First-principles data

[GFN1-xTB (tight binding)] Cu2ZnCl4 (space group I-42m): wavenumber of the lowest-lying optical phonon at the Brillouin zone centre (negative if imaginary) = 69.16 cm⁻¹
[MACE-MPA-0 (machine-learned potential)] TiFe4In (space group F-43m): wavenumber of the lowest-lying optical phonon at the Brillouin zone centre (negative if imaginary) = 131.9 cm⁻¹
[PET-OMat-S (machine-learned potential)] TaNi6Si (space group P4/mmm): wavenumber of the lowest-lying optical phonon at the Brillouin zone centre (negative if imaginary) = 130.4 cm⁻¹
[rVV10] C8H12 (space group C2/c), at 2 GPa: wavenumber of the lowest-lying optical phonon at the Brillouin zone centre (negative if imaginary) = 86.08 cm⁻¹
[DFT-PBEsol] MgCdGe (space group F-43m): wavenumber of the lowest-lying optical phonon at the Brillouin zone centre (negative if imaginary) = 135.8 cm⁻¹
[MACE-MPA-0 (machine-learned potential)] Mn2PbAl (space group P4/mmm) (remark: doubtful: it relaxed to a cell whose proportions differ from the given one's by over 8%): wavenumber of the lowest-lying optical phonon at the Brillouin zone centre (negative if imaginary) = 76.32 cm⁻¹
[DFT-r2SCAN] KCd2InS4 (space group I-42m) (remark: doubtful: it relaxed to a cell whose proportions differ from the given one's by over 8%): wavenumber of the lowest-lying optical phonon at the Brillouin zone centre (negative if imaginary) = 54.15 cm⁻¹
[PET-OMat-S (machine-learned potential)] Ge7Se6Te (space group C2/m): wavenumber of the lowest-lying optical phonon at the Brillouin zone centre (negative if imaginary) = -103.0 cm⁻¹